B2 Rh6 Sn5 in P$\bar{6}$2m, no. 189 | r2SCAN | ħω of the lowest plasmon: 16.99 eV | width of the hyperbolic frequency range: 0.00 eV
ScVTe2O8 in P21/c, V on Te's site, site 4e at 0.35 0.74 0.28, in the growth that favours it most | r2SCAN+rVV10 with HSE06 band edges | ΔH$_{f}$ (E$_{F}$ = E$_{VBM}$ + E$_{g}$/2): 1.47 eV
BaMgO2 in Cmcm, Mg vacancy, in the growth that favours it most | r2SCAN with HSE06 band edges | E$_{form}$ at the VBM (q = +4): 1.91 eV
dimolybdenum carbide (010) (Pbcn) on a lanthanum disilicate (001) (P2$_{1}$/c) substrate | r2SCAN+rVV10 (remark: this method failed a lab check: work of separation) | work of separation: 1.51 J/m^2
zirconium disilicide (010) (Cmcm) on an aluminum nitride (11$\bar{2}$0) (P6$_{3}$mc) substrate | r2SCAN+rVV10 (remark: this method failed a lab check: work of separation) | work of separation: 2.88 J/m^2
BaBi2B4O10 in P21/c, Sn on Bi's site, site 4e at 0.27 0.65 0.63 | r2SCAN with HSE06 band edges | zero-phonon energy for electron capture at a centre of charge 0: 2.36 eV | Franck–Condon shift for electron capture at charge 0: 1.32 eV | mean phonon energy ħω for electron capture at q = 0: 67 meV | lower bound to the Huang-Rhys S factor for electron capture at a centre in charge state 0: 19.6 | configuration-coordinate crossing-point barrier for electron capture by the 0 charge state: 0.20 eV | PL band maximum ħω_max for radiative capture of a CBM electron in charge state 0: 1.04 eV
Co(0001) on SiO2(111) (α-cristobalite structure) | r2SCAN+rVV10 (remark: this method failed a lab check: a work of adhesion's change between two substrates) | work of separation: 0.29 J/m^2 | metal–substrate work of adhesion W$_{a}$ (not exceeding 2σ_metal): 0.29 J/m^2 | wetting angle: 152 deg [expt.: Co on SiO2: work of adhesion = 0.901 J/m² (1803 K, liquid metal, in Ar, sessile drop)]
Bi1 La1 Se1 in P4/nmm, no. 129 | r2SCAN+rVV10 | ħω of the lowest plasmon: 10.92 eV | luminous transmittance T$_{lum}$ for a 10 nm thin film: 47 % | width of the hyperbolic frequency range: 1.52 eV
Co1 Fe1 S4 in P2/m, no. 10 | r2SCAN with spin–orbit coupling | MAE/V: 0.098 MJ/m³ | anisotropy energy E$_{ani}$: 0.051 meV per magnetic atom
Mg2Mo3O8 in P63mc, interstitial Mg | HSE06 (remark: further charges may be stable) | E(+2/+1) - E$_{VBM}$: 2.11 eV | E$_{CBM}$ - E(+2/+1): 0.87 eV
In2 Se3 Te1 Zn1 in P1, no. 1 | r2SCAN+rVV10 | root-mean-square displacement of Zn along one axis at 298 K: 0.126 Å | root-mean-square displacement of In along one axis at 298 K: 0.119 Å | root-mean-square displacement of Te along one axis at 298 K: 0.114 Å | root-mean-square displacement of Se along one axis at 298 K: 0.115 Å
Pb1 Po3 Sn2 in Immm, no. 71 | r2SCAN+rVV10 | N(E$_{F}$) with SOC: 0.012 per eV per atom
Ba1 O8 Rh1 S2 in P$\bar{1}$, no. 2 | r2SCAN | valence-band separation E$_{v1}$ − E$_{v2}$ within the VBM spin channel: 0.10 eV
B4 C3 Co4 Y3 in I4/mmm, no. 139 | r2SCAN with spin–orbit coupling | MAE/V: -0.90 MJ/m³ | anisotropy energy E$_{ani}$: -0.23 meV per magnetic atom
cementite (Fe$_{3}$C) | r2SCAN with spin–orbit coupling | MAE/V: 0.27 MJ/m³ | anisotropy energy E$_{ani}$: 0.022 meV per magnetic atom | magnetocrystalline anisotropy field μ₀H_A: 0.32 T | hardness parameter κ: 0.28 | theoretical limit of the magnetic energy product (BH)_max: 460 kJ/m³ [expt.: magnetic anisotropy constant = 0.334 MJ/m³ (cementite, single crystal, 5 K, magnetocrystalline anisotropy energy, easy axis c, hard axis a)]
Ba4 Nb3 O10 in I4/mmm, no. 139 | r2SCAN | volume-normalized absorption cross section of a small nanosphere in water (400–700 nm): 4.9 μm²/μm³ | volume-normalized absorption cross section of a small nanosphere in water (700–1350 nm): 44 μm²/μm³
Co1 Ir2 V1 in P4/mmm, no. 123 | r2SCAN | mean spins by Hirshfeld partitioning (Co): 1.36 μB
Cr1 S4 Sn1 Tl1 in Pm, no. 6 | r2SCAN with spin–orbit coupling | orbital moment per Cr atom (M ∥ a): -0.019 μB | Cr orbital moment for magnetization along the b axis: -0.017 μB
K2 O12 Sr1 V4 in P4/nbm, no. 125, T = 300 K | r2SCAN | Λ$_{median}$ of heat-carrying phonons: 4.4 nm | median relaxation time τ of the heat carriers: 2.5 ps
tin selenide (111) (Cmcm) on an indium borate (10$\bar{1}$4) (R$\bar{3}$c) substrate | r2SCAN+rVV10 with HSE06 band edges | ΔE$_{v}$ (SnSe relative to InBO$_{3}$): 3.08 eV | ΔE$_{c}$ (SnSe relative to InBO$_{3}$): -1.19 eV
amorphous Zr71Mo19Si10 | r2SCAN (remark: a learned potential made the glass) | elastic modulus (E): 76.277 GPa
BaCoOsO6 in P312 | r2SCAN+U | root-mean-square displacement of Ba along one axis at 298 K: 0.100 Å | root-mean-square displacement of Co along one axis at 298 K: 0.075 Å | root-mean-square displacement of Os along one axis at 298 K: 0.072 Å | root-mean-square displacement of O along one axis at 298 K: 0.098 Å
iridium(001) bonded to orthorhombic perovskite-structured lanthanum scandate (010) | r2SCAN+rVV10 with HSE06 band edges | electron Schottky barrier: 3.59 eV
Al2 Au2 Sr1 in I4/mmm, no. 139, 197Au Mössbauer effect | r2SCAN | quadrupole splitting ΔE$_{Q}$ of Au: 0.10 mm/s | principal component of the electric field gradient at the gold site: 0.92 ×10²¹ V/m² | gold electric field gradient (EFG) asymmetry parameter: 0.00